* Y3Re7In2 in R-3m: r²SCAN crystal density 13.08 g/cm³, energy above the convex hull of competing phases 221 meV atom⁻¹, crystal binding energy relative to isolated atoms 5.88 eV atom⁻¹, total density of states (TDOS) at E_F 0.62 per eV per atom
* Li8ZrW6N12 in C2/m: Boltzmann equation in r²SCAN wave-like tunneling fraction of the lattice thermal conductivity at room temperature from the Boltzmann transport equation with r2SCAN 1.07 %, mean relative phonon linewidth at room temperature (r2SCAN) 0.7 %
* Cs4FeSbO6 in Amm2: r²SCAN+U largest local moment 3.70 μ_B, magnetisation μ_0M 0.00 T, magnetic energy difference ΔE = E_other − E_FM (lowest-energy other order) -8 meV per magnetic atom
* InAl2BiSb2(116) in Imm2: r²SCAN+rVV10 surface energy per unit area 0.6 J m-2
* Na3BiSe3 in I-43m: r²SCAN+rVV10 maximum acousto-optical figure of merit n⁶p²/(ρv³) for longitudinal sound waves 75.86 10⁻¹⁵ s³/kg, largest Brillouin scattering figure of merit n⁷p²/ρv 749 10⁻⁹ m² s/kg, orientation-averaged dn/dp 45.63 10⁻³ per GPa, maximum stress-optic coefficient 37.67 per TPa
* Sc2ZnGa8 in P4/mmm: r²SCAN enthalpy of formation -0.3 eV atom⁻¹
* HgZnTe2 in I-42d, temperature: 600, bands: hse06, carriers: holes, doping: 19: perturbation theory (r²SCAN) electronic relative permittivity ε_el provided to AMSET 10.5
* YRh4Cd in P6_3mc: r²SCAN atomic volume 17 A^3/atom